Within AM05, HfZrGe2O8 [C2/m] (uniaxially strained by +1.5% along [010]) is found to have a hole effective mass (harmonic mean over directions) of 1.728 m0.